First-principles data

Crystal; Symmetry; Method; Resistivity ρ at 300 K [uOhm cm]
BaCaCu; I4mm; DFT (PBEsol); 43.8